First-principles data

| Compound | Case | Method | Remark | Breaking Al-N bond distance at the TS [angstrom] | TS imaginary mode frequency with a frozen slab (absolute value) [cm⁻¹] | ZPVE correction to the forward barrier height [eV] |
|---|---|---|---|---|---|---|
| Al(iPr-amd)(CH3)* -> Al(CH3)* + iPr-amd* on the Al-terminated (100) surface of NiAl | iPr-amd: N,N'-diisopropylacetamidinate | rev-vdW-DF2 | DFT didn't follow the whole path | 3.07 | 72 | -0.04 |